w-aluminium nitride, Mg_Al–Y_Al complex, charge +1, spin 1, about C1 symmetry, nucleus: Al with 4 N at 1.86 to 1.94 Å, 4.69 Å from the atom with the most spin / DFT-HSE06 (remark: the isotropic part lacks core polarization) / isotropic ²⁷Al hyperfine coupling a -13.0 MHz / axial ²⁷Al hyperfine coupling b (A∥ = a + 2b) 0.93 MHz
theta-aluminum(III) oxide, N_O–Si_Al complex, charge +1, spin 1/2, on the Al site with 4 O at a mean 1.77 Å and the O site with 3 Al at a mean 1.79 Å, about C1 symmetry, nucleus: Al with 5 O at 1.87 to 2.00 Å and 1 N at 1.97 Å, 1.97 Å from the atom with the most spin / DD-PBE0 on HSE06 geometries (remark: the isotropic part lacks core polarization) / isotropic ²⁷Al hyperfine coupling a -23.5 MHz / axial ²⁷Al hyperfine coupling b (A∥ = a + 2b) 0.65 MHz